Calculated properties

crystal	space group	method	result
C6H4Br2ClN	No. 14	r2SCAN+rVV10 shifted to the HSE06 gap	zero-frequency electronic refractive index 1.88; ε_∞ 3.54; 589 nm refractive index 1.94; long-wavelength refractive-index anisotropy 0.356; Δn at 589 nm 0.402; Abbe's number 21
Zr2TiS6	C2/m	r2SCAN+rVV10 shifted to the HSE06 gap	zero-frequency electronic refractive index 3.07; ε_∞ 9.45; 589 nm refractive index 4.03; long-wavelength refractive-index anisotropy 0.502; Δn at 589 nm 0.797; lowest photon energy with direct absorption coefficient α_dir ≥ 1 μm⁻¹ 1.64 eV
MgTe	No. 216	r2SCAN+rVV10 shifted to the HSE06 gap	zero-frequency electronic refractive index 2.27; ε_∞ 5.16; 589 nm refractive index 2.41; Abbe's number 13; lowest photon energy with direct absorption coefficient α_dir ≥ 1 μm⁻¹ 3.36 eV; calculated offset of the absorption onset above the band gap 0.03 eV
PtRuZr2Sb2	No. 122	r2SCAN shifted to the HSE06 gap	zero-frequency electronic refractive index 3.89; ε_∞ 15.2; 589 nm refractive index 4.96; long-wavelength refractive-index anisotropy 0.001; Δn at 589 nm 0.017; lowest photon energy with direct absorption coefficient α_dir ≥ 1 μm⁻¹ 2.16 eV
HgLiRbSe2	No. 119	r2SCAN+rVV10 shifted to the HSE06 gap	zero-frequency electronic refractive index 2.44; ε_∞ 5.96; 589 nm refractive index 2.74; long-wavelength refractive-index anisotropy 0.021; Δn at 589 nm 0.062; lowest photon energy with direct absorption coefficient α_dir ≥ 1 μm⁻¹ 1.66 eV
Rb2N3I	No. 127	r2SCAN+rVV10 shifted to the HSE06 gap	zero-frequency electronic refractive index 1.77; ε_∞ 3.13; 589 nm refractive index 1.81; long-wavelength refractive-index anisotropy 0.188; Δn at 589 nm 0.209; Abbe's number 29
NaTiF5	C2/c	r2SCAN shifted to the HSE06 gap	zero-frequency electronic refractive index 1.49; ε_∞ 2.21; 589 nm refractive index 1.50; long-wavelength refractive-index anisotropy 0.112; Δn at 589 nm 0.121; Abbe's number 45
AlHg2CsSe4	No. 23	r2SCAN+rVV10 shifted to the HSE06 gap	zero-frequency electronic refractive index 2.34; ε_∞ 5.49; 589 nm refractive index 2.51; long-wavelength refractive-index anisotropy 0.403; Δn at 589 nm 0.491; lowest photon energy with direct absorption coefficient α_dir ≥ 1 μm⁻¹ 2.76 eV
KBeF3	P212121	r2SCAN shifted to the HSE06 gap	zero-frequency electronic refractive index 1.34; ε_∞ 1.80; 589 nm refractive index 1.35; long-wavelength refractive-index anisotropy 0.002; Δn at 589 nm 0.002; Abbe's number 130
Au2AmS4O16	No. 12	r2SCAN shifted to the HSE06 gap	zero-frequency electronic refractive index 1.89; ε_∞ 3.57; 589 nm refractive index 2.28; long-wavelength refractive-index anisotropy 0.272; Δn at 589 nm 0.960; lowest photon energy with direct absorption coefficient α_dir ≥ 1 μm⁻¹ 1.98 eV
C11H15Cl6NO3	No. 4	r2SCAN+rVV10 shifted to the HSE06 gap	zero-frequency electronic refractive index 1.66; ε_∞ 2.74; 589 nm refractive index 1.67; long-wavelength refractive-index anisotropy 0.053; Δn at 589 nm 0.056; Abbe's number 54
C16H12CoN6S2	No. 15	r2SCAN+rVV10 shifted to the HSE06 gap	zero-frequency electronic refractive index 1.82; ε_∞ 3.30; 589 nm refractive index 1.86; long-wavelength refractive-index anisotropy 0.217; Δn at 589 nm 0.234; Abbe's number 24